DFT results

compound, space group, case, theory, remark, result
Ti5Pd3, P4/mmm, "(110) surface, 8.2 Å film", SevenNet-0 (machine-learned potential), -, E_surf 1.51 J m⁻²
Al3N2P, I-4m2, "Ge(P), 1 in 9", DFT (LDA), doubtful: it includes the strain energy of another functional's geometry, substitution energy 2.15 eV
Ta3Mo, Imma, -, DFT-PBEsol, -, volume 17.0 A^3/atom
Ba2BiNbO6, C2/m, "Zn(Bi), 1 in 4", DFT-PBEsol, -, substitution energy 0.23 eV